DFT results

r2SCAN with semicore states gives an O atom (bonded to 2 In, 1 Ga and 1 Zn at 1.86 to 2.34 Å) in InGaZnO₄ in the amorphous phase (no defects, quench #1) (remark: such values missed their lab check; a learned potential made the glass) a ¹⁷O quadrupolar coupling constant C_Q of -3.19 MHz.